Computed values

r2SCAN+rVV10 gives a (111)-oriented film of W (~7 Å thick, outermost W replaced by Ta) a calculated band gap of 0.00 eV. DFT-PBEsol predicts that Na9PSb2 (space group No. 71) has an effective mass of electrons of 0.06 m0. DFT (LDA) predicts that an atomically thin sheet of ordered FeS0.5Se0.5 (space group No. 99) (3-layer) (remark: doubtful) has a work function φ of 4.59 eV. DFT-HSE06 gives double perovskite Ba2NbO6Sc a calculated widest band gap in the vicinity of the Fermi level of 4.260 eV and a calculated highest occupied to lowest unoccupied eigenvalue gap of 4.260 eV. DFT-PBE predicts that NiO (space group R-3m) has a maximum atom-resolved spin moment of 1.343 μB. Measurements on it find an ordered moment of 1.8 μB (NaCl type, rhombohedrally distorted, for Ni). PBE+U predicts that Fe2GeO4 (space group No. 227) has a magnetic moment of 1.14 μB/atom. DFT (LDA) predicts that cuprokalininite (Cr2CuS4) (remark: doubtful: it includes the strain energy of another functional's geometry) has an E_form of -0.71 eV atom⁻¹. DFT-PBE gives a neutral missing Ga atom (VGa) in GaInO3 (space group No. 148) (40-atom simulation cell) a mean outward relaxation of the nearest neighbours around the defect of 0.218 Å and a largest displacement of a host atom of 0.320 Å. DFT-PBEsol gives the (100) surface of D022 ZrAl3 (space group I4/mmm) (4.0 Å film) (remark: doubtful: it includes the strain energy of another functional's geometry) a surface energy per unit area of 1.87 J/m2. DFT (LDA) gives a (001)-oriented film of O2Si (approximately 9 Å thick) an EA of 4.53 eV. DFT-PBEsol gives Co substituting for vanadium (Co_V) (site 1 of 2) in N2VW (space group No. 187) (16.7% Co-doped) a cell parameter a of 2.803 Å, a cell parameter along the c axis of 16.42 Å, an average nearest-neighbor distance at the 6-coordinate dopant site of 2.156 Å and a relative change in volume per atom of 0.149 %. DFT-r2SCAN predicts that a neutral H interstitial (H_i) in ordered IrIn1.25Ga0.75 (space group No. 215) (48-atom supercell, referenced to the pure elements) has a ΔEf of 0.26 eV. DFT-PBE predicts that Ge2Sb2Te5 (space group No. 8) has a shortest interatomic distance of 2.741 Å. PET-OMat-S (machine-learned potential) predicts that PdRuSi4 (space group No. 166) has a single-crystal elastic constant C44 of 20.52 GPa, a Poisson's ratio (Voigt–Reuss–Hill average) of 0.443, a vL (polycrystal) of 5.478 km/s, a polycrystalline shear wave velocity of 1.754 km/s and a Debye temperature ΘD from the average sound velocity of 237.7 K. PBE+D3(BJ) predicts that an atomically thin sheet of ordered GaSe0.5S0.5 (space group No. 156) (2-layer) (remark: doubtful) has an EA of 3.76 eV. MS2 gives a (110)-oriented film of CdTe (~14 Å thick, outermost Te replaced by Se) a valence band maximum below the vacuum level of 5.47 eV. DFT-PBEsol predicts that a (110)-oriented film of LuSe (~10 Å thick, outermost Lu replaced by Sn) has an average nearest-neighbor distance of 2.778 Å, a thickness t measured between outermost atomic centres of 9.556 Å and a distance from a substituent to the closest unsubstituted atom of the slab of 2.898 Å. PET-OMAD-S (machine-learned potential) predicts that CN2Zr3 (space group No. 164) (remark: without LO-TO splitting) has a top zone-centre optical mode of 596 cm-1. DFT-PBE gives pyrite-type GeO2 a calculated widest band gap in the vicinity of the Fermi level of 0.788 eV and a calculated highest occupied to lowest unoccupied eigenvalue gap of 0.788 eV. In experiments on GeO2 (rutile, P42/mnm), the band gap is 4.68 eV. PW91 gives N2SiZn(11-20) surface (space group No. 156) (9.1 Å thick film) (remark: doubtful: it includes the strain energy of another functional's geometry) a surface energy per unit area of 1.04 J/m2. PBE+D3(BJ) gives WMoS2Se2 (space group Pm) a bulk modulus B of 61 GPa. PET-MAD-S 1.6+D3(BJ) (machine-learned potential) gives an atomically thin sheet of InSbSeTe2 (space group No. 160) (1L nanosheet) an E_form of -0.28 eV atom⁻¹. DFT-PBE predicts that rock-salt HfN(001) surface (11.3 Å thick film) has a surface energy per unit area of 1.48 J/m2. SevenNet-0+D3(BJ) (machine-learned potential) gives a sheet of InGaSe2 (space group R3m) (1 layer) a cleavage energy of 0.30 J/m2.